First-principles data

When substitutional La on the Sr site (La_Sr) in cubic perovskite SrFeO3 (1 in 7) is calculated with r²SCAN, the a-axis length is 3.838 Å, the average distance from the dopant site to its 12 nearest neighbors is 2.675 Å and the change in cell volume per atom is 0.787 %.
When a (11-20)-oriented rhombohedral TiCoSi4 surface (space group No. 166) (9.0 Å film) is calculated with HSEsol, the near-Fermi-level density of states (DOS, window half-width ≈ 0.2 eV) is 0.359 states/eV per atom.
We ran HSE06 on substitutional Hf on the Sr site (Hf_Sr) (16-fold site) in monoclinic Sr3Ag11 (space group No. 12) (1 in 6) and found that its substitution energy is 2.3 eV.
When a (010)-oriented orthorhombic ordered K0.5Li0.5Br surface (space group No. 63) (14.5 Å film) is calculated with PBEsol, the E_vac − E_VBM is 6.6 eV.